Task: estimate the r2SCAN result for the (101) surface of Nb4VRu (P4/mmm) (9.0 Å film).
Answer: mean distance to the nearest neighbour 2.636 Å, distance between the film's outermost nuclei 7.834 Å and shortest distance between two atoms 2.526 Å